1. monoclinic zirconium oxide in P2_1/c, #14, nearest-neighbor N_{O}–Ta_{Zr} pair, charge -1, spin 1/2, on the O site with 4 Zr at a mean 2.21 Å, about C1 symmetry, nucleus: Zr with 6 O at 2.07 to 2.32 Å and 1 N at 2.19 Å, 3.26 Å from the atom with the most spin: PBEsol on HSE06 geometries (remark: not checked against measurements) ⁹¹Zr nuclear quadrupole coupling constant (NQCC) 25.7 MHz
2. HfZrO4 (HZO) in Pc, #7, nearest-neighbor Al_{Zr}–Y_{Hf} pair, polar orthorhombic phase, Hf and Zr in alternate (001) planes, charge -1, spin 1/2, about C1 symmetry, nucleus: Zr with 7 O at 2.02 to 2.40 Å, 2.4 Å from the atom with the most spin: r2SCAN on HSE06 geometries (remark: this charge is never the stable one) ⁹¹Zr nuclear quadrupole coupling constant (NQCC) -33.9 MHz, net spin within the atom's Voronoi cell -0.011 electrons